Computed values

[OFR2] Al3GaB8 (#69) (remark: doubtful: it includes the strain energy of another functional's geometry): E_mix (ref. AlB2 and GaB2, both P6/mmm) = 13.76 meV atom⁻¹